DFT results

Within r²SCAN+rVV10, the (001) facet of ClDyH₂O₂ (P2₁/m) (remark: 4f levels left out) is found to have an E_vac − E_VBM of 7.8 eV.